Calculated properties

The H_i defect in SnGa4O7 (space group Pmn21, #31) was studied in DD-RSH-CAM, where its transition level above valence band (+1/-1) equals 4.13 eV and its transition level below conduction band (+1/-1) equals 1.04 eV.
Within hybrid DFT (HSE06), the H_i defect in WSeS (space group P-6m2, #187) is found to have a transition level above valence band (+1/0) of 1.12 eV and a transition level below conduction band (+1/0) of 0.05 eV.
Within PBE0, a nearest-neighbor V_Mg–V_O pair in MgO (space group Fm-3m, #225) is found to have a transition level above valence band (+1/0) of 0.84 eV, a transition level above valence band (0/-1) of 4.19 eV and a transition level above valence band (-1/-2) of 5.39 eV.
Neodymium substituting for palladium in palladium(II) iodate (space group Pbca, No. 61) was studied in DD-RSH-CAM (remark: further charges may be stable; 4f levels left out), where its transition level above valence band (+1/0) equals 2.76 eV and its transition level below conduction band (+1/0) equals 1.55 eV.
The Sr_i defect in rock-salt SrO (space group Fm-3m, #225) was studied in r²SCAN with HSE06 band edges (remark: further charges may be stable), where its transition level above valence band (+2/+1) equals 4.70 eV, its transition level below conduction band (+2/+1) equals 0.10 eV and its transition level below conduction band (+1/0) equals 0.02 eV.
A nearest-neighbor B_Al–N_i pair in wurtzite AlN was studied in hybrid DFT (HSE06), where its transition level above valence band (0/-1) equals 2.75 eV and its transition level below conduction band (0/-1) equals 2.85 eV.
Within DD-RSH-CAM, the V_S defect in ZnY2S4 (space group Pnma, #62) (Wyckoff position 8d at (0.17, 0.52, 0.25)) (remark: further charges may be stable) is found to have a transition level above valence band (+2/0) of 2.51 eV and a transition level below conduction band (+2/0) of 1.46 eV.
Within DFT (r2SCAN), a nearest-neighbor Cl_S–Nb_Mo pair in 2H-MoS2 is found to have a transition level above valence band (0/-1) of 1.11 eV.